DFT results

When HgCu2Sc3 (P4/mmm) is calculated with HSE06, the lowest optical phonon at the zone centre (negative if imaginary) is 74.16 cm⁻¹.